First-principles data

When WCl6 adsorbate on the clean (0001) surface of ruthenium (not dissociated, surface concentration 0.99E14 cm-2) is calculated with vdW-DF2 (remark: at best metastable, as a reacted form is lower in r2SCAN+rVV10), the shortest bond from adsorbate Cl to surface Ru is 2.49 Å.